Calculated properties

AuBiO<sub>2</sub> in Immm / HSE06 with spin-orbit coupling / HSE06 direct–fundamental gap difference including SOC: 0.05 eV / decrease in the HSE06 bandgap on including SOC: 0.21 eV
roquesite (CuInS<sub>2</sub>) / HSE06 with spin-orbit coupling / HSE06 direct–fundamental gap difference including SOC: 0.00 eV / decrease in the HSE06 bandgap on including SOC: 0.01 eV